Simulation summary

Ti (space group P63/mmc), freestanding (0001) thin film (t = 1.39 nm), number of atomic layers: 6, T: 300 K, transport axis: [11-20]; RPBE on rescaled r²SCAN geometries (remark: not checked against measurements; functionals differ widely on its moments); ballistic conductance per unit width for a Fermi level shift of -0.2 eV 10.9 G₀/nm; ballistic conductance per unit width for a Fermi level shift of -0.1 eV 10.1 G₀/nm; ballistic conductance per unit width for a Fermi level shift of +0.1 eV 13.9 G₀/nm; ballistic conductance per unit width for a Fermi level shift of +0.2 eV 18.3 G₀/nm
gas-phase dissociative electron attachment e⁻ + BH(tBu)2 → BH(tBu)⁻ + tBu; B2GP-PLYP-D3(BJ)//ωB97X-D3(BJ) (remark: not checked against measurements; a ground state's spin is unsure); thermodynamic threshold energy at 0 K 3.78 eV
α-Al2O3 (space group R-3c), ruthenium replacing aluminum (RuAl), charge +1, spin 1, about C1 symmetry, nucleus: Al with 6 O at 1.83 to 2.00 Å, 2.85 Å from the atom with the most spin; HSE06 (remark: the isotropic part lacks core polarization); ²⁷Al isotropic hyperfine coupling constant 4.57 MHz; b(²⁷Al) = (A_∥ − A_iso)/2 0.92 MHz
dissociation of adsorbed N2H4 into adsorbed NH2NH and H on PF3-precovered Rh(111) (3.0 PF3 per nm²), 1.01 nm² surface supercell; optB88-vdW//rev-vdW-DF2 (remark: the same calculation in rev-vdW-DF2 missed its lab check on clean surfaces' barriers); barrier height from the adsorbed reactant to the transition state 1.00 eV; reverse E_a relative to isolated adsorbed products 1.20 eV; E_TS(covered) − E_TS(clean), both relative to the gas phase -0.15 eV
monoclinic HfO2, complex formed by barium replacing hafnium and strontium replacing hafnium (BaHf–SrHf), charge state -2, at the O site coordinated by 3 Hf at 2.04–2.14 Å; r2SCAN (remark: such values missed their lab check); O 1s ΔBE (initial state, defective minus perfect crystal, 2-atom average at 3.2 Å from the defect center) -0.88 eV; initial-state O 1s BE shift vs. pristine bulk (one atom, 3.5 Å from defect center) -0.83 eV; initial-state O 1s BE shift vs. pristine bulk (one atom, 3.7 Å from defect center) -0.78 eV; initial-state O 1s BE shift vs. pristine bulk (one atom, 3.9 Å from defect center) -0.81 eV; initial-state O 1s BE shift vs. pristine bulk (one atom, 4.1 Å from defect center) -0.69 eV; initial-state O 1s BE shift vs. pristine bulk (one atom, 4.3 Å from defect center) -0.64 eV
Si3Ge (space group P-4m2) in which Ga replaces 0.521% of the Si atoms (1.9×10²⁰ cm⁻³), chemically ordered alloy, supercell of neutral dopants, mm2 dopant site with 2 Si and 2 Ge nearest neighbors, lattice constants from undoped r2SCAN, SOC not included; r2SCAN (remark: not checked against measurements; another form is close in energy, and other methods may prefer it); impurity potential seen by holes 0.08 eV from E_V at a crystal momentum transfer of 0.40 Å⁻¹ (rms matrix element × V_cell) 230 eV Å³
α-cristobalite SiO2(101) with 4.9 NH2 per nm², band of the antisymmetric Hf-Cl stretch of Cl bonded to Hf (mixed with the symmetric Hf-N stretch of NH2 bonded to Hf and Si; one mode per cell) at the reacting site after the step N-H* + HfCl4 → N-HfCl3* + HCl, 1.6 nm² cell; r²SCAN+rVV10 (remark: such values missed their lab check in r2SCAN+rVV10; one of several forms of this termination; the product may have lower forms; less sure, as it couples to atoms that were held); wave number (harmonic) 315 cm⁻¹; harmonic wavenumber ν̃ of the deuterated analogue (D instead of H) 314 cm⁻¹
surface step HI* + O* → OH* + I* over Al-terminated Ni2Al3(10-11); optB88-vdW//rev-vdW-DF2 (remark: the same calculation in rev-vdW-DF2 missed its lab check); transition-state energy relative to the separately adsorbed reactants 0.17 eV